Crystal & Space group & Method & Result \\
\hline
Ba2PI2 & C2/m & r2SCAN+rVV10 & formation energy from the elements -1.74 eV atom⁻¹ \\
Hf$_3$Ni$_2$PtSn$_3$ & Imm2, orthorhombic & DFT (r2SCAN) & rigidity modulus 80 GPa; elastic modulus 202 GPa \\